Calculated properties

Fe5O8 (iron oxide), (110) film, about 10 Å thick, with S for the outermost O by r2SCAN meta-GGA => density of states N(E) averaged over approximately EF ± 0.2 eV 0.255 states/eV per atom, spin polarization P close to the Fermi level -84.49 %, maximum site-projected spin moment 3.985 μ_B
C1 S1 Sc1 Y1 (P63mc, no. 186), (11-20) facet, 3.5 Å film by r2SCAN meta-GGA => conduction band minimum below the vacuum level 2.14 eV
TlAlI4 (thallium aluminum iodide) (P21/c, no. 14), V(I)⁰ center (site 4 of 4), 24-atom cell, from the pure elements by DFT (PBEsol) => defect formation energy 2.68 eV
SrLaCuSe3 (strontium lanthanum copper selenide) (P21/m, no. 11) by PET-OMAD-S (machine-learned potential) => volume per atom 26.7 Å³ per atom
HfZr3Ti4Al6 (Imm2) by TM => density of states N(E) averaged over approximately EF ± 0.4 eV 0.654 states/eV per atom
Mo-Ir-Cu-Al compound MoIr4Cu3Al4 (C2, no. 5), (100) facet, 4.1 Å film by DFT (PBEsol) => density of states N(E) averaged over approximately EF ± 0.2 eV 0.823 states/eV per atom
Ga2AlAs3 (I-4m2), under -1.2% of biaxial strain in the (001) plane by DFT (PBEsol) => length of lattice vector a 3.963 Å, lattice constant c 17.29 Å
Au-Cu-Sn compound AuCu6Sn5 (P-6m2, no. 187), V(Sn)⁰ center (site 3 of 3), 36-atom cell, from the pure elements by r2SCAN meta-GGA => defect formation energy 1.61 eV
chromium aluminum carbide (R3m, no. 160) by vdW-DF-cx => density of states N(E) averaged over approximately EF ± 0.4 eV 0.880 states/eV per atom
MgCoB (P4/nmm), neutral Co vacancy, 24-atom cell by r²SCAN+rVV10 => density of states N(E) averaged over approximately EF ± 0.4 eV 0.297 states/eV per atom
Ba2LaZrO6 (barium lanthanum zirconium oxide) (C2/m, no. 12), Zr(Ba)⁰ center, 30-atom cell by r2SCAN meta-GGA => mean outward relaxation of the nearest neighbours around the defect -0.593 Å, maximum atomic displacement in the host lattice 1.122 Å
Ga3 In1 S1 Se2 Te1 (Pm, no. 6) by r²SCAN+D3(BJ) => mh* (harmonic average over directions) 0.312 m₀, GH 15.15 GPa, VRH Young's modulus 38.68 GPa, alloy formation enthalpy from the Pm parent compounds In4TeSe2S and Ga4TeSe2S 29.75 meV atom⁻¹, νH 0.276
CuGaAl (P4/nmm), (100) surface, 16.3 Å film by r2SCAN meta-GGA => surface energy γ 1.25 J/m2
Pb7S5Se2 (P-1) by DFT (PBEsol) (remark: doubtful: it relaxed to a cell whose proportions differ from the given one's by over 8%) => GH 31.77 GPa, VRH Young's modulus 80.58 GPa, νH 0.268, aggregate compressional wave velocity VP 3.557 km/s, polycrystalline shear wave velocity 2.002 km/s
HfCoAs (hafnium cobalt arsenide) (Pnma, no. 62), (001) facet, 10.7 Å film by r2SCAN meta-GGA => surface energy γ 2.36 J/m2
lead(IV) sulfide (Pnnm, no. 58), (010) facet, 10.5 Å film by mTASK => theoretical E_gap 1.68 eV